- Sc2BC2 (space group I4/mmm): DFT-PBE density of states N(E) averaged over approximately EF ± 0.2 eV 0.378 states/eV per atom
- BeOs₂Si, (110) film, roughly 8 angstroms thick, using the ordered phase's crystallographic axes, outermost beryllium atoms replaced by germanium: DFT-PBE density of states N(E) averaged over approximately EF ± 0.2 eV 0.554 states/eV per atom
- rock-salt lanthanum monotelluride, (110) face, 9.0 Å thick layer: rVV10 (remark: doubtful) density of states N(E) averaged over approximately EF ± 0.2 eV 0.872 states/eV per atom
- FeCo₂ (space group P-3m1, No. 164), (11-20) face, 6.2 Å thick layer: DFT-PBEsol (remark: doubtful) density of states N(E) averaged over approximately EF ± 0.2 eV 1.106 states/eV per atom
- Ti₃In, (0001) film, ~7 Å thick, outermost In replaced by Sn: DFT-PBE density of states N(E) averaged over approximately EF ± 0.2 eV 1.268 states/eV per atom, spin polarisation in the vicinity of the Fermi level -4.89 %, maximum local spin moment 0.785 μB
- FeNi (space group P-6m2, No. 187): DFT-PBE density of states N(E) averaged over approximately EF ± 0.2 eV 0.875 states/eV per atom, Fermi-surface average of vF 3.344 10⁵ m/s, spin polarisation in the vicinity of the Fermi level -59.07 %, maximum local spin moment 2.513 μB [expt.: Fe0.5Ni0.5 (alloy, Fm-3m): ordered moment = 2.6 μB (for Fe, neutron diffraction and magnetometry)]
- calcium subnitride, (11-20) film, ~9 Å thick, outermost Ca replaced by Mg: DFT-PBEsol density of states N(E) averaged over approximately EF ± 0.2 eV 0.385 states/eV per atom
- platinum digermanide (space group Pnnm, No. 58), (010) face, 6.2 Å thick layer: DFT-PBEsol density of states N(E) averaged over approximately EF ± 0.2 eV 0.493 states/eV per atom
- HfTa (space group R-3m, No. 166), (11-20) face, 10.6 Å thick layer: DFT-PBEsol density of states N(E) averaged over approximately EF ± 0.2 eV 1.398 states/eV per atom
- titanium monoarsenide (space group P6₃/mmc, No. 194), (11-20) face, 9.1 Å thick layer: DFT-PBE density of states N(E) averaged over approximately EF ± 0.2 eV 0.800 states/eV per atom
- SbTiO₃ (space group R3m, No. 160): DFT (LDA) density of states N(E) averaged over approximately EF ± 0.2 eV 0.722 states/eV per atom, spin polarisation in the vicinity of the Fermi level 91.13 %, maximum local spin moment 0.808 μB
- vanadium(IV) selenide (space group P-3m1, No. 164), sheet, 1-layer slab: vdW-DF-cx (remark: not the ground state) density of states N(E) averaged over approximately EF ± 0.2 eV 0.654 states/eV per atom, spin polarisation in the vicinity of the Fermi level -10.73 %, maximum local spin moment 0.428 μB
- ZrSi2-type hafnium digermanide, (001) face, 3.8 Å thick layer: DFT-PBE density of states N(E) averaged over approximately EF ± 0.2 eV 0.646 states/eV per atom
- Ga3Sn, (010) film, about 8 Å thick (on the ordered crystal's own axes): DFT-PBE (remark: doubtful) density of states N(E) averaged over approximately EF ± 0.2 eV 0.245 states/eV per atom
- ordered TiSe₀.₅S₀.₅ (space group P-6m2, No. 187), (11-20) face, 11.5 Å thick layer: PW91 density of states N(E) averaged over approximately EF ± 0.2 eV 0.786 states/eV per atom
- HfZrNbN₃ (space group P3m1, No. 156), (11-20) face, 4.8 Å thick layer: DFT (r2SCAN) density of states N(E) averaged over approximately EF ± 0.2 eV 0.454 states/eV per atom
- Sc2Pt3Si2, (010) film, about 13 Å thick, with Hf for the outermost Sc: DFT (r2SCAN) density of states N(E) averaged over approximately EF ± 0.2 eV 0.342 states/eV per atom
- HfTiSi2 (space group P21/m): DFT-PBE density of states N(E) averaged over approximately EF ± 0.2 eV 0.272 states/eV per atom
- β-molybdenum monoboride (space group Cmcm, No. 63), (001) face, 9.2 Å thick layer: DFT-PBE density of states N(E) averaged over approximately EF ± 0.2 eV 0.640 states/eV per atom
- LiCdO₂ (space group R-3m, No. 166), (11-20) face, 4.8 Å thick layer: vdW-DF-C09 density of states N(E) averaged over approximately EF ± 0.2 eV 0.829 states/eV per atom
- GeSb₂Se₂Te₂ (space group R-3m, No. 166), (10-11) face, 7.1 Å thick layer: DFT-PBEsol density of states N(E) averaged over approximately EF ± 0.2 eV 0.349 states/eV per atom
- FeCo₂Se₄ (space group C2/m, No. 12): DFT-PBE density of states N(E) averaged over approximately EF ± 0.2 eV 0.568 states/eV per atom, spin polarisation in the vicinity of the Fermi level -2.43 %, maximum local spin moment 2.142 μB
- Al₂InGaTe₃Se (space group Immm, No. 71): DFT-PBEsol density of states N(E) averaged over approximately EF ± 0.2 eV 0.386 states/eV per atom
- VCrH (space group Cm): DFT-PBE density of states N(E) averaged over approximately EF ± 0.2 eV 0.610 states/eV per atom, Fermi-surface average of vF 2.763 10⁵ m/s
- elemental iron (space group Fm-3m, No. 225), (001) face, 8.5 Å thick layer: DFT-PBE (remark: doubtful) density of states N(E) averaged over approximately EF ± 0.2 eV 2.250 states/eV per atom
- Hf₄CN (space group Cmmm, No. 65): DFT-PBE density of states N(E) averaged over approximately EF ± 0.2 eV 0.462 states/eV per atom
- MoFe₃ (space group P6₃/mmc, No. 194), (0001) face, 6.1 Å thick layer: DFT-PBEsol density of states N(E) averaged over approximately EF ± 0.2 eV 1.375 states/eV per atom, spin polarisation in the vicinity of the Fermi level -8.86 %, maximum local spin moment 1.704 μB
- L12 Fe₃Ni (space group Pm-3m, No. 221), (111) face, 6.0 Å thick layer: DFT-PBE density of states N(E) averaged over approximately EF ± 0.2 eV 1.142 states/eV per atom, spin polarisation in the vicinity of the Fermi level -55.71 %, maximum local spin moment 2.701 μB
- VNbN₂ (space group P3m1, No. 156), (11-20) face, 4.7 Å thick layer: DFT-PBEsol density of states N(E) averaged over approximately EF ± 0.2 eV 0.513 states/eV per atom
- In₃AlGaN₂Sb₃ (space group Cm, No. 8): DFT (r2SCAN) density of states N(E) averaged over approximately EF ± 0.2 eV 0.148 states/eV per atom
- NbMoSe4 (space group Cm), sheet, 2 layers: r2SCAN+rVV10 density of states N(E) averaged over approximately EF ± 0.2 eV 0.551 states/eV per atom
- NiAsSe (space group P2₁3, No. 198), (001) face, 8.8 Å thick layer: DFT (r2SCAN) density of states N(E) averaged over approximately EF ± 0.2 eV 0.482 states/eV per atom